Calculated properties

Task: estimate the r²SCAN ΔSCF on HSE06 geometries result for an N atom (bonded to 3 Ga at 1.91 to 1.97 Å and 1 Al at 1.93 Å; 2.3 Å from the defect's centre; 1.6 Å into the Al0.25Ga0.75N from the interface at the N face (000-1) of GaN) at interstitial H (charge -1; 0.3 Å into the Al0.25Ga0.75N from the interface at the N face (000-1) of GaN) in a stack of epitaxial Al0.25Ga0.75N on GaN(0001) with no misfit strain relaxation (remark: atoms' shifts narrowly missed their lab check; one small model of the interface; the alloy is an ordered stand-in; includes this model's interface dipole).
Answer: ΔE_B(N 1s) with respect to the mean E_B inside the GaN without the defect -0.85 eV

Q: What does PBEsol give for perovskite BaTiO3:Na,Ta (2 Na_Ba + 2 Ta_Ti per 8 f.u.) (single SQS supercell, relaxed to zero stress, Cm symmetry, pseudocubic lattice with a ≤ b ≤ c, monodomain at 0 K, strain clamped) (remark: the same calculation in r2SCAN+rVV10 missed its lab check; the cell is polar, so this may be a frozen ferroelectric's response)?
A: The static relative permittivity ε_r (lowest principal value) is 41.0, the second-largest principal static dielectric constant is 69.2 and the largest principal static dielectric constant is 103.

Q: What does r²SCAN+rVV10 give for antipolar o-Hf0.5Zr0.5O2 (Pbca) with Ce substituted at 12.5% of the cation sites (+2% biaxial strain relative to the polar phase's (111) plane, lowest-energy orientation for this phase, one Hf14Zr14Ce4O64 SQS cell)?
A: The ECN(O) is 3.4 and the mean bond length at O sites is 2.171 Å.

Task: estimate the r2SCAN result for a substitutional sodium impurity at the gallium site (NaGa) in beta-Ga2O3 in C2/m, #12 (Ga site type: 6 × O at mean 2.00 Å, spin polarization 1 μB at q = -1 and 0 μB at q = -2) (remark: such barriers missed their lab check, and real ones can be far lower).
Answer: ΔE_b for electron capture, q = -1 (classical, from potential energy curves along the configuration coordinate) 1.19 eV and Marcus barrier for electron capture in charge state -1 1.68 eV

Task: estimate the r²SCAN-D4/SMD//B3LYP-D4 result for the aqueous MoO2(OH)-OMoO2OH + HF reaction (Mo–O cleavage, MoO3 cluster model) (6 additional explicit water molecules, 1 M etchant, pathway in which the metal first binds the incoming group) (remark: this method missed its lab check; the change with temperature is unreliable; the metal has fewer neighbors than in many solids, so may react far more easily than its film; the metal may hold too few waters; ωB97M-V's barriers on metals are below measured ones; forms with a further bridge, which can be much lower, were left out).
Answer: log10 of the Eyring rate constant per bond (s⁻¹) at 80 °C and 1 M etchant 7.0

Q: What does harmonic transition-state theory on rev-vdW-DF2 give for RhCl(PF3)2(a) → RhCl(PF3)(a) + PF3(a) on boron-precovered rhodium (211) at 11.2 B nm⁻² (1.78 nm² surface supercell) (remark: this method missed its lab check on clean surfaces' barriers; the surface itself rearranges; may be too fast, as any rise to the separated fragments isn't counted)?
A: The log10 of the reaction probability per gas-surface collision at 300 °C is 0.0.

Q: What does rev-vdW-DF2 give for the Mo(110)/double-layer graphene coincidence interface containing Nb (one solute in every 1.12 nm², 16:22 surface cells coincident, 6.2° twist, graphene lattice strained by -0.1% and -2.6%) (remark: the same calculation in r2SCAN missed its lab check; an idealized interface, with no sites tried inside the graphene)?
A: The Δ(2γ_int) per solute atom in the Rice-Wang model, solute on the Mo fracture surface (negative = embrittling) is 0.31 eV.

Q: What does RPBE on r²SCAN geometries give for Re on W's site in amorphous W50Si20N30 (mean over sites) (remark: not checked against measurements; a learned potential made the glass; sites were chosen for an easy hop of the host's atom)?
A: The impurity–vacancy binding energy with a neighboring V_W (positive values mean attraction) is -0.03 eV, the ΔE‡ for the hop into a neighboring W vacancy is 1.13 eV and the difference in vacancy-mediated diffusion activation energy from W self-diffusion, taken as barrier difference less vacancy binding energy is 0.02 eV.

Task: estimate the r2SCAN result for the lanthanum–sodium complex (LaCa–NaCa) in fluorite CaF2 (global-minimum configuration found for each charge state) (remark: not checked against measurements).
Answer: relaxation volume in charge state 0 10.7 Å^3, biaxial strain coefficient of the defect formation energy ((001) plane, tensile positive), lowest value over all orientations, charge state 0 -89 meV/%, largest (most positive or least negative) strain derivative of the formation energy among defect orientations, (001) biaxial tension, q = 0 -80 meV/%, minimum ∂E_form/∂ε over orientations, uniaxial tension along [110] with lateral relaxation, charge state 0 -24 meV/% and highest slope of formation energy vs. tensile strain among defect orientations, uniaxial stress along [110], charge 0 -18 meV/%

Q: What does r²SCAN+rVV10 give for the band of the Hf-O stretch of OH bonded to two Hf (the lower in wavenumber of 2 such; one mode per cell) at the reacting site after the step O-HfCl3* + H2O → O-HfCl2(OH)* + HCl (earlier: HfCl4 binds at O-H and loses Cl as HCl) on hydroxylated monoclinic HfO2(-111) slab carrying 2.3 bridging and 2.3 terminal OH groups per square nanometer (1.3 nm² supercell) (remark: the product may have lower forms)?
A: The mean bond distance of the stretching bonds is 2.147 Å and the Cartesian interatomic force constant along the bond is 6.5 eV/Å².

Task: estimate the PBEsol result for diffusion of the interstitial O along the coincidence interface of Si-terminated CoSi2(111) with bcc Ta(110) (5:8 surface cells in registry, relative rotation 24.7°, tantalum strained by 0.5% and -1.5%) (remark: the same calculation in r2SCAN missed its lab check; an idealized interface).
Answer: migration barrier along [-101] 1.13 eV, migration barrier along [1-21] 1.13 eV, excess migration barrier over bulk for the easiest direction 0.24 eV and migration barrier in the easiest direction minus the bulk's, plus the segregation energy -2.62 eV

Q: What does rev-vdW-DF2 give for the reaction Zr(CH3O)(CH3)* → Zr(CH3)* + CH3O* on Al-terminated D023-ZrAl3(110) (remark: this method missed its lab check)?
A: The intrinsic activation energy of the surface step, from the adsorbed reactant is 1.16 eV.